[r2SCAN+rVV10] PuCe2K3Se6 (space group C2/m): m*_DOS (electrons) = 14 m_0, CB effective density of states at 300 K = 1.4e+21 cm⁻³, energy distance to the next-lowest conduction band with the same spin orientation = 0.03 eV, E_CBM(opposite spin) − E_CBM = 0.79 eV, m*_DOS,h = 16 m_0, valence-band effective DOS at 300 K = 1.5e+21 cm⁻³